{"formula": "In4TeSeS2", "sg": "Pm", "case": "2D sheet, 2L", "xc": "DFT (LDA)", "mean electron mass [electron masses]": 0.17}